{"formula": "MoSAt", "sg": "F-43m", "xc": "r2SCAN+rVV10", "formation energy [eV/atom]": -0.61}
{"formula": "Rb2HgSnBr6", "sg": "R-3", "xc": "r2SCAN+rVV10", "formation energy [eV/atom]": -1.21}
{"formula": "Cd7(HPO4)2(PO4)2(SeO3)2", "sg": "P2_1/c", "xc": "r2SCAN meta-GGA", "formation energy [eV/atom]": -1.75}
{"formula": "CaSc2Pd4Zn", "sg": "R-3m", "xc": "r2SCAN meta-GGA", "formation energy [eV/atom]": -0.74}